Compound, Symmetry, Case, Functional, Remark, Result
Sc4CNSe2, P2/m, -, HISS, -, density of electronic states g(E) within roughly 0.4 eV on either side of the Fermi level 0.233 states/eV per atom
Pt4S3Te5, P3m1, "Te-site I (I_Te) (site 2 of 5), on 1 of 20 sublattice sites", optB88-vdW, -, density of electronic states g(E) within roughly 0.4 eV on either side of the Fermi level 0.365 states/eV per atom
SrCuZn3, C2/c, "Na substituting for Sr, 1 in 6", DFT (r2SCAN), -, density of electronic states g(E) within roughly 0.4 eV on either side of the Fermi level 0.445 states/eV per atom
RuCo7Ni4, P3m1, "Ag substituting for Ni (site 4 of 4), 25% Ag", WC, -, density of electronic states g(E) within roughly 0.4 eV on either side of the Fermi level 1.057 states/eV per atom; spin polarization P close to the Fermi level -45.47 %; cell spin magnetic moment 12.82 μB; max. atomic spin moment ms 1.754 μB
In4Ga3As2Sb5, P1, -, DFT-PBEsol, -, density of electronic states g(E) within roughly 0.4 eV on either side of the Fermi level 0.515 states/eV per atom
Sr2Pd3, C2/c, -, r2SCAN+rVV10, -, density of electronic states g(E) within roughly 0.4 eV on either side of the Fermi level 0.285 states/eV per atom
MnSnIn4S8, R3m, "neutral vacant S site (Va_S) (next to 3 In and 1 Sn), calculated in a cell of 28 atoms", hybrid DFT (HSE06), "not the ground state; doubtful: the run may have ended in a false, metastable or unconverged electronic or spin state", density of electronic states g(E) within roughly 0.4 eV on either side of the Fermi level 0.124 states/eV per atom; spin polarization P close to the Fermi level -6.36 %; cell spin magnetic moment 7.784 μB
C11b MoGe2, -, "Mo-site vanadium, on 1 of 9 sublattice sites", r2SCAN+rVV10, -, density of electronic states g(E) within roughly 0.4 eV on either side of the Fermi level 0.257 states/eV per atom
Zr4Bi3, I-43d, "neutral interstitial Zr (Zr_i), calculated in a cell of 28 atoms", hybrid DFT (HSE06), -, density of electronic states g(E) within roughly 0.4 eV on either side of the Fermi level 0.539 states/eV per atom
Co7Pd2Ni5, P3m1, -, DFT-PBEsol, -, density of electronic states g(E) within roughly 0.4 eV on either side of the Fermi level 1.232 states/eV per atom; spin polarization P close to the Fermi level -59.92 %; max. atomic spin moment ms 1.780 μB
Hf3Zr2C2N3, C2/m, "Hf-site Bi (Bi_Hf) (next to 3 C and 3 N), on 1 of 9 sublattice sites", r2SCAN+SOC, -, density of electronic states g(E) within roughly 0.4 eV on either side of the Fermi level 0.223 states/eV per atom
Ca2PtGe2, C2/m, "Ge-site Sn (Sn_Ge) (4-fold site), on 1 of 12 sublattice sites", HISS, -, density of electronic states g(E) within roughly 0.4 eV on either side of the Fermi level 0.304 states/eV per atom
GaSn7Si6Ge10, P1, far pair, AM05, doubtful, density of electronic states g(E) within roughly 0.4 eV on either side of the Fermi level 0.122 states/eV per atom
VMoIr6, P-6m2, -, hybrid DFT (HSE06), -, density of electronic states g(E) within roughly 0.4 eV on either side of the Fermi level 0.404 states/eV per atom
hcp Mg, P63/mmc, "Ag substitutional (Ag_Mg), on 1 of 36 sublattice sites", DFT (r2SCAN), -, density of electronic states g(E) within roughly 0.4 eV on either side of the Fermi level 0.350 states/eV per atom
Fe3Pt, Pm-3n, "Pt-site Ni (Ni_Pt), on 1 of 8 sublattice sites", MS-PBEl, -, density of electronic states g(E) within roughly 0.4 eV on either side of the Fermi level 0.565 states/eV per atom; spin polarization P close to the Fermi level -44.52 %; cell spin magnetic moment 71.18 μB; max. atomic spin moment ms 2.832 μB
Hf2VTe6, P-1, "Fe substituting for V, 1 in 4", r2SCAN+rVV10, -, density of electronic states g(E) within roughly 0.4 eV on either side of the Fermi level 0.404 states/eV per atom; spin polarization P close to the Fermi level 37.06 %; cell spin magnetic moment 7.717 μB; max. atomic spin moment ms 2.696 μB
V2W5C2N5, P3m1, -, r2SCAN+SOC, -, density of electronic states g(E) within roughly 0.4 eV on either side of the Fermi level 0.317 states/eV per atom
Mg2YCu2Ge2, R-3m, -, mTASK, -, density of electronic states g(E) within roughly 0.4 eV on either side of the Fermi level 0.158 states/eV per atom
Lu4B3C4, P2/m, "neutral vacant C site (Va_C) (site 1 of 2), calculated in a cell of 44 atoms", DFT-PBEsol, -, density of electronic states g(E) within roughly 0.4 eV on either side of the Fermi level 0.212 states/eV per atom
ZrTi2VN4, F222, "neutral Ti vacancy (site 1 of 2), 32-atom cell", DFT-PBEsol, -, density of electronic states g(E) within roughly 0.4 eV on either side of the Fermi level 0.423 states/eV per atom; cell spin magnetic moment 0.000 μB; max. atomic spin moment ms 0.000 μB
Mg2PtPd, Cmmm, "neutral vacant Pt site (Va_Pt), calculated in a cell of 32 atoms", DFT-PBEsol, -, density of electronic states g(E) within roughly 0.4 eV on either side of the Fermi level 0.265 states/eV per atom
CrPd6Ru2, Immm, -, DFT (r2SCAN), doubtful, density of electronic states g(E) within roughly 0.4 eV on either side of the Fermi level 0.872 states/eV per atom; spin polarization P close to the Fermi level -14.56 %; max. atomic spin moment ms 2.966 μB
Sc3P2Bi, P63/mmc, "Sc-site Ti (Ti_Sc) (3-fold site), on 1 of 18 sublattice sites", r2SCAN+D3(BJ)+SOC, -, density of electronic states g(E) within roughly 0.4 eV on either side of the Fermi level 0.403 states/eV per atom
MnFe5GeGa, Amm2, -, DFT (r2SCAN), -, density of electronic states g(E) within roughly 0.4 eV on either side of the Fermi level 0.593 states/eV per atom; spin polarization P close to the Fermi level -30.53 %; max. atomic spin moment ms 2.812 μB
Sn2Si4C3Ge3, P1, "neutral vacant Si site (Va_Si) (site 4 of 4), calculated in a cell of 24 atoms", r2SCAN+SOC, -, density of electronic states g(E) within roughly 0.4 eV on either side of the Fermi level 0.160 states/eV per atom
Hf6ZrN7, C2/m, "neutral H interstitial (H_i), calculated in a cell of 42 atoms", DFT (r2SCAN), -, density of electronic states g(E) within roughly 0.4 eV on either side of the Fermi level 0.290 states/eV per atom
V4AuSiC2, P-6m2, -, DFT-PBEsol, -, density of electronic states g(E) within roughly 0.4 eV on either side of the Fermi level 0.684 states/eV per atom
Zr4InSiC2, P-6m2, "neutral Si on the In site (Si_In), calculated in a cell of 32 atoms", DFT (r2SCAN), -, density of electronic states g(E) within roughly 0.4 eV on either side of the Fermi level 0.338 states/eV per atom
Ba2Zn3In4Sn, P-4m2, "neutral vacant Zn site (Va_Zn) (5-fold site), calculated in a cell of 30 atoms", DFT (r2SCAN), -, density of electronic states g(E) within roughly 0.4 eV on either side of the Fermi level 0.398 states/eV per atom
Mn2Fe4Ga2C, P4/mmm, "Ga-site Pb (Pb_Ga), 25% Pb-doped", r2SCAN+SOC, -, density of electronic states g(E) within roughly 0.4 eV on either side of the Fermi level 0.561 states/eV per atom; cell spin magnetic moment 33.74 μB; max. atomic spin moment ms 3.336 μB; maximum absolute site-resolved orbital moment m_orb 0.063 μB
Heusler MnCo2Ge, -, "Ge-site Sb (Sb_Ge), on 1 of 8 sublattice sites", r2SCAN+rVV10, -, density of electronic states g(E) within roughly 0.4 eV on either side of the Fermi level 0.346 states/eV per atom; spin polarization P close to the Fermi level 62.41 %; cell spin magnetic moment 41.07 μB; max. atomic spin moment ms 3.309 μB